Computed values

HSE06 ΔSCF on r2SCAN+rVV10 geometries run on OH/H-terminated Si0.5Ge0.5(100) (OH on Si and H on Ge of each dimer, alternating sides along the row), C atom (in C5H8O2; bonded to 3 H and C; one of 2 alike) of reacted acetylacetone (enol) (inserted into a surface Ge-Si bond), 0.82 nm⁻² coverage (remark: one random arrangement of the alloy; other products may be lower) finished: EB(C 1s) (adsorbate-free surface E_vac = 0, calibrated to one experimental line) = 288.87 eV
harmonic transition-state theory on r2SCAN+rVV10//rev-vdW-DF2 run on the reaction SiClN(CH3)2* → SiN(CH3)2* + Cl* on Si-terminated CoSi2(111) (remark: the same calculation in rev-vdW-DF2 missed its lab check on barriers; no saddle was found on the path) finished: log₁₀ of the forward rate constant kf (s⁻¹) at 200 °C = 7.3, log₁₀ of the forward rate constant kf (s⁻¹) at 300 °C = 8.8, log₁₀ of the forward rate constant kf (s⁻¹) at 400 °C = 9.8, common logarithm of the rate constant of the back reaction in s⁻¹ per site, at 300 °C and unit coverages = 8.2
HSE06 on r2SCAN+rVV10 geometries run on HfO2 in the antipolar Pbca structure with a cation-site Te doping level of 6.25%, relaxed lattice parameters and positions (zero stress), one Hf30Te2O64 SQS, no configurational averaging (remark: not checked against measurements) finished: calculated VBM–CBM gap (counting any defect levels) = 4.6 eV
scalar-relativistic LDA run on free pair of neutral chromium atoms, energy: CM frame, scattering: classical, potential: repulsive part, state: lowest found (remark: not checked against measurements) finished: elastic momentum-transfer cross section Qm at 100 eV = 2.70 Å², elastic momentum-transfer cross section Qm at 300 eV = 1.74 Å², elastic momentum-transfer cross section Qm at 1000 eV = 0.983 Å², elastic momentum-transfer cross section Qm at 3000 eV = 0.498 Å²
PBEsol run on polar orthorhombic (Pca21) ZrO2 with Y on 6.25% of the cation sites and Nb on 6.25% of the cation sites, (001) film at 0% biaxial strain, one quasi-random Zr28Y2Nb2O64 cell, uniform polarization reversal with the polar and spacer layers swapping roles (remark: the same calculation in r2SCAN+rVV10 missed its lab check; real films switch at far lower fields) finished: intrinsic coercive field from the maximum slope of the switching path, forward = 8.0 MV/cm, backward-switching intrinsic Ec, from the steepest gradient of the energy–polarization path = 9.1 MV/cm
harmonic transition-state theory on optB88-vdW//rev-vdW-DF2 run on dissociation of adsorbed C2H2 into 2 adsorbed CH on Rh(111) at a Zn precoverage of 15.9 nm⁻², slab cell with a surface area of 1.01 nm² (remark: the same calculation in rev-vdW-DF2 missed its lab check on clean surfaces' barriers; the saddle has no imaginary mode on a rigid slab) finished: log₁₀ of the forward rate constant kf (s⁻¹) at 200 °C = -11.1, log₁₀ of the forward rate constant kf (s⁻¹) at 300 °C = -6.9, log₁₀ of the forward rate constant kf (s⁻¹) at 400 °C = -4.0, common logarithm of the rate constant of the back reaction in s⁻¹ per site, at 300 °C and unit coverages = 10.2, common logarithm of the reaction probability per molecule striking the surface from the gas at 300 °C = -18.6
RPBE ΔSCF on r2SCAN+rVV10 geometries run on Ru(0001) (clean surface), Zn atom (in CH3Zn; bonded to C, and to 3 Ru of the surface) of reacted ZnMe2 (split into CH3Zn (on Ru) and CH3 (on Ru)), 0.99 nm⁻² coverage (remark: not checked against measurements; other products may be lower) finished: core-level Zn 2p3/2 binding-energy shift (relative to Zn bonded to 2 C in gaseous ZnMe2, after adding the adsorbate-free surface's work function) = -2.81 eV
r2SCAN on r2SCAN+rVV10 geometries run on Ta2O5 (amorphous), reaction Ta-O + H2O → Ta-OH + H-O of one molecule with one Ta-O bond, average of 3 typical bonds (remark: barely checked against measurements; a learned potential made the glass; probably about 0.2 eV too low, to judge by coupled cluster on molecules; the search is unsure in glasses with a metal; at some sites the attacked bond doesn't fully break; at some sites a higher saddle may lie on the way) finished: transition-state energy relative to the gas-phase molecule and pristine glass = 1.28 eV